First-principles data

When K₃AgCu₂Br₈ (P3̄m1) is calculated with r2SCAN+U+rVV10, the number of electrons in occupied 3p states per K atom is 6.0, the occupied K 3p band centre relative to EF is -13.01 eV, the number of electrons in occupied 4d states per Ag atom is 9.7, the occupied Ag 4d band centre relative to EF is -3.74 eV, the number of electrons in occupied 3d states per Cu atom is 9.7 and the occupied Cu 3d band centre relative to EF is -2.56 eV.

We ran r2SCAN on PbTiTeO6 (P-31c) and found that its number of electrons in occupied 6s states per Pb atom is 1.9, its lead 6s band centre (filled states only, valence band top at zero) is -5.38 eV, its number of electrons in occupied 6p states per Pb atom is 0.8, its lead 6p band centre (filled states only, valence band top at zero) is -3.72 eV, its number of electrons in occupied 3d states per Ti atom is 1.9 and its titanium 3d band centre (filled states only, valence band top at zero) is -3.75 eV.

We ran r2SCAN+U+rVV10 on Mn₃In₄Cl₁₀ (I4/mmm) and found that its number of electrons in occupied 3d states per Mn atom is 5.2, its manganese 3d band centre (filled states only, valence band top at zero) is -3.03 eV, its number of electrons in occupied 5s states per In atom is 2.0, its indium 5s band centre (filled states only, valence band top at zero) is -1.94 eV, its number of electrons in occupied 5p states per In atom is 0.7 and its number of electrons in occupied 3p states per Cl atom is 5.6.

When TlV(SO₄)₂ (R3̄) is calculated with r2SCAN+U, the number of electrons in occupied 6s states per Tl atom is 2.0, the thallium 6s band centre (filled states only, valence band top at zero) is -2.95 eV, the number of electrons in occupied 6p states per Tl atom is 0.4, the thallium 6p band centre (filled states only, valence band top at zero) is -4.53 eV, the number of electrons in occupied 3d states per V atom is 3.0 and the vanadium 3d band centre (filled states only, valence band top at zero) is -2.16 eV.

We ran r2SCAN+rVV10 on C8H18Cl2N2PtS2 (P-1) and found that its number of electrons in occupied 2p states per C atom is 2.9, its carbon 2p band centre (filled states only, valence band top at zero) is -5.47 eV, its number of electrons in occupied 3p states per S atom is 3.9, its sulfur 3p band centre (filled states only, valence band top at zero) is -3.32 eV, its number of electrons in occupied 3p states per Cl atom is 5.5 and its chlorine 3p band centre (filled states only, valence band top at zero) is -2.39 eV.

When La₂Ni₃ZnGa₄ (P4̄m2) is calculated with r2SCAN, the number of electrons in occupied 3d states per Zn atom is 9.9, the occupied Zn 3d band centre relative to EF is -7.49 eV, the number of electrons in occupied 4s states per Ga atom is 1.3, the occupied Ga 4s band centre relative to EF is -6.45 eV, the number of electrons in occupied 4p states per Ga atom is 2.4 and the occupied Ga 4p band centre relative to EF is -2.64 eV.

We ran r2SCAN on PbUHfO6 (P-31c) and found that its number of electrons in occupied 5f states per U atom is 2.4, its uranium 5f band centre (filled states only, valence band top at zero) is -2.28 eV, its number of electrons in occupied 5d states per Hf atom is 1.7, its hafnium 5d band centre (filled states only, valence band top at zero) is -3.34 eV, its number of electrons in occupied 2p states per O atom is 4.7 and its oxygen 2p band centre (filled states only, valence band top at zero) is -2.62 eV.

We ran r2SCAN on MgPdAuGa (F4̄3m) and found that its number of electrons in occupied 4d states per Pd atom is 9.5, its occupied Pd 4d band centre relative to EF is -3.20 eV, its number of electrons in occupied 5d states per Au atom is 9.7, its occupied Au 5d band centre relative to EF is -5.44 eV, its number of electrons in occupied 4s states per Ga atom is 1.4 and its occupied Ga 4s band centre relative to EF is -7.10 eV.

When Cr3V(PO4)6 (P1) is calculated with r2SCAN+U, the number of electrons in occupied 2p states per O atom is 4.9 and the oxygen 2p band centre (filled states only, valence band top at zero) is -3.37 eV.

We ran r2SCAN on LaPtIn₂ (Cmcm) and found that its number of electrons in occupied 5d states per La atom is 2.1, its occupied La 5d band centre relative to EF is -2.43 eV, its number of electrons in occupied 4f states per La atom is 0.2, its occupied La 4f band centre relative to EF is -1.85 eV, its number of electrons in occupied 5d states per Pt atom is 8.9 and its occupied Pt 5d band centre relative to EF is -3.32 eV.

When ordered AgTe₀.₅S₁.₅ (Cc) is calculated with r2SCAN, the number of electrons in occupied 4d states per Ag atom is 9.8, the silver 4d band centre (filled states only, valence band top at zero) is -3.00 eV, the number of electrons in occupied 5s states per Te atom is 1.8, the tellurium 5s band centre (filled states only, valence band top at zero) is -12.05 eV, the number of electrons in occupied 5p states per Te atom is 3.2 and the number of electrons in occupied 3p states per S atom is 4.7.

When NdPt2 (Fd-3m) is calculated with r2SCAN, the number of electrons in occupied 5d states per Nd atom is 2.2, the occupied Nd 5d band centre relative to EF is -3.22 eV, the number of electrons in occupied 5d states per Pt atom is 8.9 and the occupied Pt 5d band centre relative to EF is -3.58 eV.

We ran r2SCAN on La₃Ga₂Ge₃ (Cmcm) and found that its number of electrons in occupied 5d states per La atom is 2.2, its occupied La 5d band centre relative to EF is -2.22 eV, its number of electrons in occupied 4f states per La atom is 0.2, its occupied La 4f band centre relative to EF is -1.53 eV, its number of electrons in occupied 4s states per Ga atom is 1.1 and its occupied Ga 4s band centre relative to EF is -5.90 eV.

We ran r2SCAN on Zr₆VRu₅ (Immm) and found that its number of electrons in occupied 4d states per Zr atom is 2.9, its occupied Zr 4d band centre relative to EF is -2.74 eV, its number of electrons in occupied 3d states per V atom is 3.8, its occupied V 3d band centre relative to EF is -1.86 eV, its number of electrons in occupied 4d states per Ru atom is 7.4 and its occupied Ru 4d band centre relative to EF is -2.75 eV.

When K₃OCl (Pnma) is calculated with r2SCAN+rVV10, the number of electrons in occupied 3p states per K atom is 6.0, the potassium 3p band centre (filled states only, valence band top at zero) is -13.90 eV, the number of electrons in occupied 2p states per O atom is 5.4, the oxygen 2p band centre (filled states only, valence band top at zero) is -0.44 eV, the number of electrons in occupied 3p states per Cl atom is 5.7 and the chlorine 3p band centre (filled states only, valence band top at zero) is -4.38 eV.

When Na2PbNpBr8 (P2/m) is calculated with r2SCAN+U, the number of electrons in occupied 6s states per Pb atom is 2.0, the lead 6s band centre (filled states only, valence band top at zero) is -6.74 eV, the number of electrons in occupied 6p states per Pb atom is 1.3, the number of electrons in occupied 6d states per Np atom is 2.2, the number of electrons in occupied 5f states per Np atom is 3.8 and the neptunium 5f band centre (filled states only, valence band top at zero) is -2.04 eV.

We ran r2SCAN on NaGe(CO₃)(PO₄) (P2₁/m) and found that its number of electrons in occupied 3p states per P atom is 1.1, its phosphorus 3p band centre (filled states only, valence band top at zero) is -5.57 eV, its number of electrons in occupied 2p states per O atom is 4.9 and its oxygen 2p band centre (filled states only, valence band top at zero) is -2.90 eV.

When CH₆Cl₆N₃Sb (P2₁/c) is calculated with r2SCAN+rVV10, the number of electrons in occupied 2p states per N atom is 4.2, the nitrogen 2p band centre (filled states only, valence band top at zero) is -4.70 eV, the number of electrons in occupied 1s states per H atom is 0.5, the hydrogen 1s band centre (filled states only, valence band top at zero) is -7.02 eV, the number of electrons in occupied 3p states per Cl atom is 5.4 and the chlorine 3p band centre (filled states only, valence band top at zero) is -1.61 eV.

When Ta₃SiN (Cmcm) is calculated with r2SCAN, the number of electrons in occupied 5d states per Ta atom is 3.9, the occupied Ta 5d band centre relative to EF is -3.44 eV, the number of electrons in occupied 3p states per Si atom is 2.9, the occupied Si 3p band centre relative to EF is -4.47 eV, the number of electrons in occupied 2p states per N atom is 4.1 and the occupied N 2p band centre relative to EF is -6.61 eV.

We ran r2SCAN on Na3Li2ReO6 (C2/m) and found that its number of electrons in occupied 5d states per Re atom is 3.8, its rhenium 5d band centre (filled states only, valence band top at zero) is -4.63 eV, its number of electrons in occupied 2p states per O atom is 5.0 and its oxygen 2p band centre (filled states only, valence band top at zero) is -1.82 eV.

When Ac₂SnCl₂ (P3̄m1) is calculated with r2SCAN+rVV10, the number of electrons in occupied 5p states per Sn atom is 3.2, the tin 5p band centre (filled states only, valence band top at zero) is -0.70 eV, the number of electrons in occupied 3p states per Cl atom is 5.3 and the chlorine 3p band centre (filled states only, valence band top at zero) is -5.33 eV.

When Li₂PbSiSe₂S₂ (C2) is calculated with r2SCAN, the number of electrons in occupied 3p states per S atom is 4.9 and the sulfur 3p band centre (filled states only, valence band top at zero) is -2.41 eV.

We ran r2SCAN+rVV10 on C₁₀H₈CdCl₂I₂N₂ (P2₁/c) and found that its number of electrons in occupied 2p states per C atom is 2.8, its carbon 2p band centre (filled states only, valence band top at zero) is -5.79 eV, its number of electrons in occupied 5p states per I atom is 5.6, its iodine 5p band centre (filled states only, valence band top at zero) is -1.28 eV, its number of electrons in occupied 3p states per Cl atom is 5.1 and its chlorine 3p band centre (filled states only, valence band top at zero) is -3.78 eV.

When Sc₂Ir₅ZnB₂ (P4/mbm) is calculated with r2SCAN, the number of electrons in occupied 2p states per B atom is 2.6 and the occupied B 2p band centre relative to EF is -5.26 eV.

When RbBiMnTe₃ (P2₁/m) is calculated with r2SCAN+rVV10, the number of electrons in occupied 4p states per Rb atom is 6.0, the rubidium 4p band centre (filled states only, valence band top at zero) is -11.03 eV, the number of electrons in occupied 6s states per Bi atom is 2.0, the bismuth 6s band centre (filled states only, valence band top at zero) is -10.29 eV, the number of electrons in occupied 6p states per Bi atom is 2.5 and the number of electrons in occupied 3d states per Mn atom is 5.4.

We ran r2SCAN+rVV10 on Bi₂Sn₃S₆ (C2/m) and found that its number of electrons in occupied 6s states per Bi atom is 2.0, its bismuth 6s band centre (filled states only, valence band top at zero) is -10.94 eV, its number of electrons in occupied 6p states per Bi atom is 2.2, its number of electrons in occupied 5s states per Sn atom is 1.9, its tin 5s band centre (filled states only, valence band top at zero) is -5.93 eV and its number of electrons in occupied 5p states per Sn atom is 1.7.

When Hg₂VO₃(AsO₄) (Cm) is calculated with r2SCAN, the number of electrons in occupied 5d states per Hg atom is 9.9, the mercury 5d band centre (filled states only, valence band top at zero) is -4.80 eV, the number of electrons in occupied 3d states per V atom is 2.9, the vanadium 3d band centre (filled states only, valence band top at zero) is -3.58 eV, the number of electrons in occupied 4s states per As atom is 0.5 and the arsenic 4s band centre (filled states only, valence band top at zero) is -9.22 eV.

We ran r2SCAN on Hf₂BiP (P6₃/mmc) and found that its number of electrons in occupied 5d states per Hf atom is 3.2, its occupied Hf 5d band centre relative to EF is -2.89 eV, its number of electrons in occupied 6s states per Bi atom is 1.6, its occupied Bi 6s band centre relative to EF is -11.33 eV, its number of electrons in occupied 6p states per Bi atom is 3.6 and its occupied Bi 6p band centre relative to EF is -2.93 eV.

We ran r2SCAN on Gd₂Re₂Si₂B (C2/m) and found that its number of electrons in occupied 3p states per Si atom is 2.9, its occupied Si 3p band centre relative to EF is -3.51 eV, its number of electrons in occupied 2p states per B atom is 2.4 and its occupied B 2p band centre relative to EF is -2.79 eV.

We ran r2SCAN on Ca₂CuIrN₂ (Pmmm) and found that its number of electrons in occupied 3d states per Cu atom is 9.5, its occupied Cu 3d band centre relative to EF is -2.99 eV, its number of electrons in occupied 5d states per Ir atom is 7.7, its occupied Ir 5d band centre relative to EF is -2.62 eV, its number of electrons in occupied 2p states per N atom is 4.5 and its occupied N 2p band centre relative to EF is -4.01 eV.

We ran r2SCAN on Bi₄V₂O₁₁ (Cm) and found that its number of electrons in occupied 2p states per O atom is 4.9 and its oxygen 2p band centre (filled states only, valence band top at zero) is -2.51 eV.

We ran r2SCAN on PdV4S8 (I-4m2) and found that its number of electrons in occupied 4d states per Pd atom is 8.9, its occupied Pd 4d band centre relative to EF is -3.02 eV, its number of electrons in occupied 3d states per V atom is 3.7, its occupied V 3d band centre relative to EF is -2.66 eV, its number of electrons in occupied 3p states per S atom is 4.5 and its occupied S 3p band centre relative to EF is -3.73 eV.